Calculated properties

Within MEAM (force field), Ag8Cu in P-31m is found to have a lowest zone-center optical phonon frequency (negative if imaginary) of 61.29 cm-1.